First-principles data

Ge2P3N [P21, No. 4] by LDA (remark: doubtful: the cell and its end members may not have kept one structure) => mixing energy relative to GeN2 and GeP2 in the Pa-3 structure 101.5 meV atom⁻¹